In on Hf's site in monoclinic HfO2 in P21/c (charge 0, spin 1/2, about C1 symmetry) was studied in r2SCAN on HSE06 geometries (remark: a lower, rearranged state exists), where its net spin on all the Hf atoms equals -0.03 electrons, its net spin on all the In atoms equals 0.00 electrons and its net spin on all the O atoms equals 1.03 electrons.